DFT results

Compound, Space group, Functional, Formation energy [eV per atom], measured
NaTlTe₂, No. 122, r²SCAN, -0.52, -
Li2CrCl4, Cmce, r2SCAN+U, -1.74, -
ThFeCoAs₂, No. 129, r²SCAN, -0.67, -
CsNaAu₂, No. 123, r²SCAN, -0.28, -
LiCa₂Tl, No. 225, r²SCAN, -0.36, -
rhombohedral BiAlO3, R3c, GGA-PBE, -2.04, -
Al₂Sb₄O₁₃, No. 12, r²SCAN, -1.84, -
Ba₃Ni₂NbO₉, No. 160, r2SCAN+U, -2.38, -
Li3AlSiO5, Pna21, r²SCAN, -2.84, -
Li(NH₃)Cl, No. 4, optB86b-vdW, -0.92, "Li(NH3)Cl (phase not stated): formation enthalpy = -121.1 kcal/mol, or -0.8752 eV/atom (single crystal)"
LaCeAl₂O₆, No. 155, r2SCAN+U, -3.70, -
K₂FeO₃, No. 63, r²SCAN, -1.62, -
Ba₅Mo₂Tc₂O₁₅, No. 186, r2SCAN+U, -2.61, -
LaThTaO6, C2, r²SCAN, -3.71, -
MgMn6Ge6, Cmmm, r²SCAN, -0.13, -
FePd₅Si, No. 123, r²SCAN, -0.41, -